tetragonal Ag1 Pb3 (I4/mmm) (+0.75% isotropic strain within the (100) plane) was studied in PBEsol, where its volume equals 26.6 Å³/atom.